First-principles data

- Si(111) with every top Si atom bearing a single Br, etch step (*Si)3SiBr + Cl(g) → Si-Cl-Si, with the radical bridging the two atoms whose bond has parted (Cl• breaking the Si-Si back bond), 1.15 nm² cell: r²SCAN+rVV10 (remark: this method missed its lab check on barriers; a higher saddle may lie on the way; a lower path may exist; any barrier to the etchant's arrival is left out; semilocal DFT tends to lower or remove radicals' barriers; the saddle covers only a later part of the step; the saddle covers only part of the step) E_TS − E_intermediate for the reverse step 0.17 eV